Simulation summary

[HSE06 ΔSCF on r²SCAN+rVV10 geometries] bare β-Si3N4(0001), Br atom (bonded to Si of the surface) of reacted HBr (split into Br (on Si) and H (on N)), coverage 0.67 per nm² (remark: its lab check passed, but had no case like this; the surface is metastable, as it has a lower form; other products may be lower): Br 3d5/2 core ionization energy (relative to the vacuum level of the surface with no adsorbate, calibrated using one experimental peak) = 74.99 eV
[PBEsol ΔSCF on r²SCAN+rVV10 geometries] bare (111)-oriented copper surface, Br atom (bonded to 3 Cu of the surface) of reacted SiBr4 (split into Br3Si (on Cu) and Br (on Cu)), adsorption density 1.14 nm⁻² (remark: its lab check passed, but had no case like this; other products may be lower): Fermi-referenced Br 3d5/2 XPS binding energy calibrated to a single measured peak = 68.80 eV
[r²SCAN ΔSCF on r²SCAN+rVV10 geometries] Ru(0001) slab with H adatoms in threefold fcc sites at full monolayer coverage, Br atom (bonded to 3 Ru of the surface) of reacted Br2 (split into 2 × Br (on Ru)), adsorption density 0.99 nm⁻² (remark: other products may be lower): Fermi-referenced Br 3d5/2 XPS binding energy calibrated to a single measured peak = 68.98 eV